When the (111) surface of bcc Fe (space group Im-3m) (9.7 Å film) is calculated with PBEsol, the DOS within ~0.2 eV of EF is 1.134 states/eV per atom and the maximum site-projected spin moment is 2.771 μ_B.
We ran PBE on S substituting for Cl in K2PtCl4 (space group P4/mmm) (1 in 16) and found that its unit-cell parameter a is 7.133 Å, its unit-cell edge length c is 4.205 Å, its avg. dopant–NN distance is 2.223 Å and its per-atom volume change ΔV/V0 is 0.570 %.
When a neutral N vacancy (next to 2 B) in ordered Ga0.5Al0.5BN2 (space group Amm2) (simulation box of 32 atoms) is calculated with r²SCAN, the maximum host-atom displacement Δr_max is 0.283 Å.
When Ga substituting for Sn (site 1 of 2) in Sn3GeO8 (space group Cmmm) (1 in 6) is calculated with r²SCAN, the unit-cell parameter a is 6.570 Å, the b-axis lattice constant is 6.616 Å, the unit-cell edge length c is 6.195 Å, the average of the 6 shortest interatomic distances from the doping site is 1.999 Å and the per-atom volume change ΔV/V0 is -1.676 %.
When the (11-20) surface of SnSiGe2 (space group R3m) (8.2 Å film, hydrogen-capped) is calculated with PBEsol, the calculated Eg^dir is 1.079 eV.
We ran PET-MAD-S 1.6+D3(BJ) (machine-learned potential) on the (1 0 0) BaAl2Te4 surface (space group I422) (d_slab = 8.5 Å) and found that its γ_surf is 0.29 J/m2.
When a 2D slab of SnBiSbTe4 (space group R3m) (2-layer-thick film) is calculated with optB88-vdW, the cleaving energy is 0.37 J/m2.
We ran BLYP on the (1 0 1) LaMn2Si2 surface (space group I4/mmm) (d_slab = 7.4 Å) and found that its vacuum work function is 4.05 eV.
We ran HSE06@PBE on a film with its surfaces parallel to the (110) planes of InP (t ≈ 10 Å, outermost P atoms replaced with N) and found that its calculated band gap is 0.18 eV.
We ran PET-OMAD-S (machine-learned potential) on SnGeCSi9 (space group Cm) (remark: doubtful: the cell and its end members may not have kept one structure) and found that its formation energy referenced to the Cm phases of SnGe2Si9 and SnC2Si9 is -1.304 meV per atom.
We ran revTPSS on Ti2PtPdSi2 (space group Pmn21) and found that its calculated band gap is 0.00 eV.
We ran LDA on the (0 0 1) Al4GeO8 surface (space group C2/m) (d_slab = 7.6 Å) and found that its ionization energy is 6.88 eV.